Simulation summary

r²SCAN run on Sc2CoAs [Amm2] finished: unscreened plasma frequency = 1.43 eV, square root of the mean-square Fermi velocity = 2.35 ×10⁵ m/s, resistivity–mean free path product (ρλ) = 62.4 ×10⁻¹⁶ Ω m², min. plasma freq. = 0.85 eV, maximum plasma energy ħω_p = 1.91 eV, resistivity scaling figure of merit ρλ for the best axis = 43.7 ×10⁻¹⁶ Ω m²
r²SCAN run on Zn3Ag2 [Immm] finished: unscreened plasma frequency = 8.78 eV, square root of the mean-square Fermi velocity = 13.2 ×10⁵ m/s, resistivity–mean free path product (ρλ) = 8.84 ×10⁻¹⁶ Ω m², min. plasma freq. = 7.91 eV, maximum plasma energy ħω_p = 9.48 eV, resistivity scaling figure of merit ρλ for the best axis = 7.89 ×10⁻¹⁶ Ω m²